First-principles data

r2SCAN run on near-interfacial B_Si defect with H incorporated in HfO2-on-Si(001), interface 1 (upper Si(001) against HfO2) + 0.0 Å into a-HfO2 (remark: one site in one model; the passivant doesn't stay bonded at the defect; not checked against measurements) finished: energy released on capture of an interstitial H atom from 7.9 Å inside the Si (E_C − E_F = 0 in Si) = 1.66 eV